Calculations on Ni$_3$SO$_6$ (R3) with MACE-MPA-0 (machine-learned potential) (remark: not the ground state) yield a shear modulus (Hill average) of 96.68 GPa, a Young's modulus (Hill average) of 253.7 GPa, an elastic constant C11 of 384.9 GPa, an elastic constant C12 of 171.5 GPa, an elastic constant C13 of 138.8 GPa and an elastic constant C33 of 359.7 GPa.
Calculations on chromium molybdenum nitride (CrMoN$_2$) (P$\bar{3}$m1) with PET-OMat-S (machine-learned potential) yield a shear modulus (Hill average) of 183.6 GPa, a Young's modulus (Hill average) of 448.8 GPa, an elastic constant C11 of 409.9 GPa, an elastic constant C12 of 100.7 GPa, an elastic constant C13 of 223.3 GPa and an elastic constant C33 of 653.3 GPa.
With MACE-MPA-0 (machine-learned potential), we obtain for Fe4Ni (Fmmm) a shear modulus (Hill average) of 73.69 GPa and a Young's modulus (Hill average) of 196.2 GPa.
Calculations on 4H diamond (C) (P6$_3$/mmc) with PBEsol yield a shear modulus (Hill average) of 530.1 GPa, a Young's modulus (Hill average) of 1143 GPa, an elastic constant C11 of 1197 GPa, an elastic constant C12 of 109.4 GPa and an elastic constant C13 of 42.82 GPa. As measured, C (diamond, Fd-3m) has a shear modulus of 540 GPa (298 K, polycrystalline average) and a Young's modulus of 1000 GPa (298 K).